[DFT-PBE] ordered Na₀.₅Li₀.₅I₃O₈ [P4̄, no. 81], pressurized to 2.5 GPa: volume strain ε_V = -9.722 %